Simulation summary

A sheet of V2ClF2Br3 was studied in HSE03 (remark: doubtful: it includes the strain energy of another functional's geometry), where its enthalpy of mixing from the two-dimensional end members V2Cl3Br3 and V2F3Br3 of the same structure type equals -22.55 meV per atom.